## Mo(CO)6 adsorbed on amorphous HfO2 with 6.7 F per nm², coverage 0.84 per nm², intact
r2SCAN+rVV10 results
remark: one small patch, and a learned potential made the glass; the surface is metastable, as it has a lower form
surface deformation energy: 0.16 eV
distortion energy of the adsorbate, E_dist,ads: 0.05 eV
interaction energy of the deformed adsorbate and surface: -1.18 eV
non-local van der Waals contribution to the adsorption energy: -0.41 eV

## defect-free freestanding graphene with one Si atom on it, at the transition state for passing through
RPBE-D3(0) on r2SCAN+rVV10 geometries results
remark: bonds of the sheet break open
size of the largest atomic magnetic moment antiparallel to the main moment, integrated over its PAW sphere: 0.12 Bohr magnetons
m_max in the PAW sphere: 0.24 Bohr magnetons